Simulation summary

reaction Rh(acac)(cod)(g) → Rh(s) + cod(g) + 4/5 Hacac(g) + 3/10 C2H2(g) + 2/5 CO(g), Hacac: acetylacetone (enol), acac: acetylacetonate, cod: 1,5-cyclooctadiene; ωB97M(2) with measured sublimation enthalpies (remark: the same calculation in ωB97M-V missed its lab check); 298 K reaction enthalpy: 1.17 eV
La at an Ta site in a-Ta50C25N25, averaged over the different sites; PBEsol on r2SCAN geometries (remark: not checked against measurements; a learned potential made the glass); energy of substitution with La and Ta chemical potentials taken from the bulk elements: 2.40 eV
amorphous Al2O3 bearing 7.2 OH groups per square nanometer, C atom (in a molecule with no bond to the surface; bonded to H, 2 C and Pt; one of 4 alike) of intact adsorbed Pt(MeCp)Me3, 0.90 nm⁻² coverage; r2SCAN on r2SCAN+rVV10 geometries (remark: one small patch, and a learned potential made the glass; the surface is metastable, as it has a lower form); atoms-in-molecules (AIM) charge on C in the ground state: -0.15 e; Bader charge on C in the core-hole state, including the charge of the hole: -1.23 e; Bader electrons gained by the adsorbate upon core-hole creation (overestimates the charge transfer): 0.06; CLS_max − CLS_min for C 1s over like atoms (initial state): 0.42 eV
second intermediate in the cleavage of the Si–O bond of the SiO2 cluster model SiF3-OSiH3 by OH⁻ in aqueous solution, 2 further explicit waters, etchant at 1 mol/L, associative path; at this point: adduct; B3LYP-D4/C-PCM; Si(central)–O(leaving) bond length: 1.706 Å
bare Cu(100), C atom (bonded to 3 C) of intact adsorbed Ru(EtCp)2, coverage 0.99 per nm²; PBEsol ΔSCF on r2SCAN+rVV10 geometries (remark: its lab check passed, but had no case like this; partly dissociated, with a bond stretched by over 18%); C 1s BE (vs. E_F, one-point calibration to experiment): 284.60 eV
hexagonal La2O3 with a bare (0001) surface, Br atom (bonded to 2 La of the surface; accepting an H bond from O) of reacted HBr (split into Br (on La) and H (on O)), 0.83 nm⁻² coverage; r2SCAN+rVV10 (remark: other products may be lower); length of the shortest bond from bromine to surface lanthanum: 3.15 Å; d_max(Br–La_surf): 3.19 Å; H-bond distance as acceptor, measured to the H on the donor O: 2.57 Å; z coordinate relative to the highest non-hydrogen atom of the slab without adsorbate: 1.9 Å
the reaction Ru(C6H6)(chd)* → Ru(cyclo[CCHCHCHCHCH])(chd)* + H* on Al-terminated RuAl(100) precovered with 1.9 CH3CH(CH2)CH3 per nm², 1.61 nm² cell, chd: 1,3-cyclohexadiene; harmonic transition-state theory on rev-vdW-DF2 (remark: this method missed its lab check on clean surfaces' barriers; the barrier may be too low, as DFT didn't follow the whole path; may be too fast, as any rise to the separated fragments isn't counted); log10(k_f/s⁻¹) at 200 °C: 8.6; log10(k_f/s⁻¹) at 300 °C: 9.3; log10(k_f/s⁻¹) at 400 °C: 9.9
HZO (HfZrO4) (Pc), N replacing O next to Ti replacing Hf, ferroelectric orthorhombic phase with alternating (001) planes of Hf and Zr, q = +3, at the O site neighboring 2 Hf at 2.04–2.13 Å and 1 Zr at 2.17 Å; r2SCAN meta-GGA; mean Bader charge on 3 O atoms at 3.1 Å from the defect centre: -1.30 e; mean Bader charge on 2 O atoms at 3.2 Å from the defect centre: -1.33 e; Bader partial charge q on one oxygen atom lying 3.4 Å from the defect center: -1.34 e; mean Bader charge on 2 O atoms at 3.5 Å from the defect centre: -1.33 e; Bader partial charge q on one oxygen atom lying 4.8 Å from the defect center: -1.32 e